First-principles data

Task: estimate the ωB97M-V//r2SCAN+rVV10 result for the reaction O-H* + Ru(C6H6)(chd) → O-Ru(chd)(C6H6·H)* (Ru(C6H6)(chd) = (benzene)(1,3-cyclohexadiene)ruthenium) on methylated amorphous SiO2 (a model of SiOCH), with 2.8 Si-CH3 and 1.4 OH per nm² (1.45 nm² cell) (remark: r2SCAN+rVV10 missed its lab check on barriers; a higher saddle may lie on the way; a lower path may exist; one patch of a glass that a learned potential made; the slab may have a lower form).
Answer: activation barrier relative to the adsorbed state 2.01 eV and TS energy relative to separated reactants 1.10 eV